Computed values

compound  case  theory  remark  reaction energy for uptake of the ligand [eV]
α-AlF3(01-12) at its fivefold site  reaction Al(SCH3)2* + F* + CH3SH(g) → Al(SCH3)3* + HF(g) at a top Al atom (originally bonded to 5 F), 1.92 nm² cell  HSE06-D3(BJ)//r²SCAN+rVV10  not checked against measurements; a state may be metastable  1.85
HfO₂(1̄11) (monoclinic, fluorinated surface, 18.3 F/nm²)  reaction Hf(PMe3)* + PMe3(g) → Hf(PMe3)2* at a top Hf atom (originally bonded to 6 F; already out on the surface, 6.3 Å from its lattice site), rebuilt surface structure, A_cell = 1.31 nm²  HSE06-D3(BJ)//r²SCAN+rVV10  not checked against measurements; a state may be metastable; the surface has many rebuilt forms, and lower ones may exist; the surface is metastable, as it has a lower form  -1.49
MnCl₂(101̄4)  reaction Mn(HCOO)* + Cl* + HCOOH(g) → Mn(HCOO)2* + HCl(g) at a top Mn atom (originally bonded to 5 Cl), periodic surface cell, 1.58 nm² in area  r²SCAN+rVV10  not checked against measurements  0.11
Ni(111) (one adatom)  reaction NiCl2* + CO(g) → NiCl2(CO)* at the added Ni atom (originally bonded to 3 Ni), periodic surface cell, 1.30 nm² in area  RPBE//r²SCAN+rVV10  not checked against measurements; a state may be metastable  -0.83
SnF₄(001)  reaction Sn* + CH3CN(g) → Sn(CH3CN)* at a top Sn atom (originally bonded to 6 F), periodic surface cell, 1.65 nm² in area  RPBE//r²SCAN+rVV10  not checked against measurements  -0.70
β-Si₃N₄(0001) with F and NH coverages of 6.0 and 6.0 nm⁻², respectively  reaction Si* + F* + Zn(C2H5)2(g) → Si(C2H5)* + ZnF(C2H5)(g) at a top Si atom (originally bonded to 3 N and 1 F), periodic surface cell, 1.50 nm² in area  r²SCAN+rVV10  not checked against measurements  0.45
CdF2(111)  reaction Cd* + F* + HNMe2(g) → Cd(NMe2)* + HF(g) at a top Cd atom (originally bonded to 7 F), 1.50 nm² cell  HSE06-D3(BJ)//r²SCAN+rVV10  not checked against measurements; a state may be metastable  0.90
MgF₂(110)  reaction Mg(OH)* + F* + H2O(g) → Mg(OH)2* + HF(g) at a top Mg atom (originally bonded to 5 F), periodic surface cell, 1.58 nm² in area  ωB97M-V//r²SCAN+rVV10  not checked against measurements  0.57
GaF₃(011̄2) with a single GaF₃ unit added  reaction Ga* + F* + HI(g) → GaI* + HF(g) at the added Ga atom (originally bonded to 6 F), periodic surface cell, 2.01 nm² in area  ωB97M-V//r²SCAN+rVV10  not checked against measurements  -0.54
β-ZrF₄(100) with one added ZrF₄ unit  reaction Zr* + F* + H2(g) → ZrH* + HF(g) at the added Zr atom (originally bonded to 6 F), periodic surface cell, 1.54 nm² in area  rev-vdW-DF2//r²SCAN+rVV10  not checked against measurements  2.14
GaN(0001) with Cl:Ga(top) = 3:4  reaction Ga* + Cl* + iPrOH(g) → Ga(OiPr)* + HCl(g) at a top Ga atom (originally bonded to 3 N and 2 Cl), periodic surface cell, 1.05 nm² in area  r²SCAN+rVV10  not checked against measurements; the polar slab has an unscreened field  0.37
fluorinated β-Ga2O3(010), with 11.6 F per nm²  reaction Ga(NH2)2* + F* + NH3(g) → Ga(NH2)3* + HF(g) at a top Ga atom (originally bonded to 3 F and 2 O), 1.37 nm² cell  RPBE//r²SCAN+rVV10  not checked against measurements; a state may be metastable; the surface is metastable, as it has a lower form  0.75
fluorinated bixbyite In₂O₃(111) with 3.4 F/nm²  reaction InI2* + F* + HI(g) → InI3* + HF(g) at a top In atom (originally bonded to 3 O and 3 F), periodic surface cell, 1.78 nm² in area  ωB97M-V//r²SCAN+rVV10  not checked against measurements; a state may be metastable  -0.39
bare (0001) face of alpha-phase Al₂O₃  reaction AlCl3(py)* + pyridine(g) → AlCl3(py)2* (py = pyridine) at a top Al atom (originally bonded to 3 O), periodic surface cell, 1.37 nm² in area  r²SCAN+rVV10  not checked against measurements; a state may be metastable; crowded by its periodic images  -0.75
fluorinated anatase TiO₂(101) carrying 10.3 F/nm²  reaction Ti* + F* + Ga(NMe2)3(g) → Ti(NMe2)* + GaF(NMe2)2(g) at a top Ti atom (originally bonded to 4 O and 2 F), periodic surface cell, 1.16 nm² in area  rev-vdW-DF2//r²SCAN+rVV10  not checked against measurements  -0.36
SrF₂(111)  reaction SrBr* + F* + HBr(g) → SrBr2* + HF(g) at a top Sr atom (originally bonded to 7 F), periodic surface cell, 1.29 nm² in area  r²SCAN+rVV10  not checked against measurements; a state may be metastable  -0.16
YF3(010) with one added YF3 unit  reaction YCl* + F* + SiCl4(g) → YCl2* + SiFCl3(g) at the added Y atom (originally bonded to 6 F), 1.66 nm² cell  HSE06-D3(BJ)//r²SCAN+rVV10  not checked against measurements  -0.23
(100)-oriented δ-ZnCl₂ surface  reaction Zn(Me2amd)* + Cl* + H(Me2amd)(g) → Zn(Me2amd)2* + HCl(g) (Me2amd = N,N'-dimethylacetamidinate) at a top Zn atom (originally bonded to 4 Cl), periodic surface cell, 1.82 nm² in area  ωB97M-V//r²SCAN+rVV10  not checked against measurements; a state may be metastable  0.78
amorphous SiO2 with 1.4 free OH per nm²  reaction Si(OiPr)3* + iPrOH(g) → Si(OiPr)4* + H* (on O) at a top Si atom (originally bonded to 4 O), 1.45 nm² cell  r²SCAN+rVV10  not checked against measurements; a state may be metastable; another Si also takes a fifth neighbour, which the equation doesn't show; one patch of a glass that a learned potential made; the site is in a strained three-membered ring; the surface is metastable, as it has a lower form  -0.35
α-PdCl₂, (110) surface  reaction PdH* + Cl* + H2(g) → PdH2* + HCl(g) at a top Pd atom (originally bonded to 4 Cl), periodic surface cell, 1.55 nm² in area  r²SCAN+rVV10  not checked against measurements; a state may be metastable  0.95
NiF₂(110)  reaction Ni* + F* + Zn(C2H5)2(g) → Ni(C2H5)* + ZnF(C2H5)(g) at a top Ni atom (originally bonded to 5 F), periodic surface cell, 1.20 nm² in area  r²SCAN+rVV10  not checked against measurements  0.94
clean (110) facet of rutile-structured SnO₂  reaction Sn(tfac)3* + Htfac(g) → Sn(tfac)4* + H* (on O) (tfac = trifluoroacetylacetonate) at a top Sn atom (originally bonded to 5 O), periodic surface cell, 1.29 nm² in area  HSE06-D3(BJ)//r²SCAN+rVV10  not checked against measurements; a state may be metastable; crowded by its periodic images; sensitive to the slab's thickness  -0.69
CaF₂(111)  reaction Ca* + F* + SiI4(g) → CaI* + SiFI3(g) at a top Ca atom (originally bonded to 7 F), periodic surface cell, 1.52 nm² in area  rev-vdW-DF2//r²SCAN+rVV10  not checked against measurements  -0.55
bare MgO(100)  reaction MgCl2* + en(g) → MgCl2(en)* (en = ethylenediamine) at a top Mg atom (originally bonded to 5 O), 1.41 nm² cell  ωB97M-V//r²SCAN+rVV10  not checked against measurements; a state may be metastable  -1.62
amorphous form of HfOF₂  reaction Hf(NMe2)3* + F* + Ga(NMe2)3(g) → Hf(NMe2)4* + GaF(NMe2)2(g) at a top Hf atom (originally bonded to 6 F), periodic surface cell, 1.39 nm² in area  rev-vdW-DF2//r²SCAN+rVV10  not checked against measurements; one site of one small amorphous model  0.81
InF₃(011̄2)  reaction In* + F* + Hacnac(g) → In(acnac)* + HF(g) (acnac = 4-iminopent-2-en-2-olate) at a top In atom (originally bonded to 6 F), periodic surface cell, 1.17 nm² in area  RPBE//r²SCAN+rVV10  not checked against measurements  0.30
fluorinated bixbyite Y2O3(111), with 3.1 F per nm²  reaction Y* + TMEDA(g) → Y(TMEDA)* (TMEDA = tetramethylethylenediamine) at a top Y atom (originally bonded to 3 O and 3 F), 1.94 nm² cell  ωB97M-V//r²SCAN+rVV10  not checked against measurements  -1.21
β-PbF₂ (111) facet  reaction Pb(py)* + pyridine(g) → Pb(py)2* (py = pyridine) at a top Pb atom (originally bonded to 7 F), periodic surface cell, 1.35 nm² in area  HSE06-D3(BJ)//r²SCAN+rVV10  not checked against measurements; a state may be metastable; crowded by its periodic images  -0.48
BaF₂(111)  reaction Ba* + F* + H(Me2amd)(g) → Ba(Me2amd)* + HF(g) (Me2amd = N,N'-dimethylacetamidinate) at a top Ba atom (originally bonded to 7 F), periodic surface cell, 1.48 nm² in area  ωB97M-V//r²SCAN+rVV10  not checked against measurements  1.30
clean CoO(100) surface  reaction CoCl2(CO)* + CO(g) → CoCl2(CO)2* at a top Co atom (originally bonded to 5 O), periodic surface cell, 1.42 nm² in area  RPBE//r²SCAN+rVV10  not checked against measurements; a state is an ion pair, not a neutral adsorbed molecule; a state may be metastable; another spin state is close in energy; its electronic state is in doubt  -0.76
β-ZrF4(-111)  reaction Zr(C2H5)2* + F* + C2H6(g) → Zr(C2H5)3* + HF(g) at a top Zr atom (originally bonded to 6 F), 1.80 nm² cell  ωB97M-V//r²SCAN+rVV10  not checked against measurements  3.29
LaCl3(10-10)  reaction La(acnac)* + Cl* + Hacnac(g) → La(acnac)2* + HCl(g) (acnac = 4-iminopent-2-en-2-olate) at a top La atom (originally bonded to 8 Cl), 1.96 nm² cell  RPBE//r²SCAN+rVV10  not checked against measurements  0.79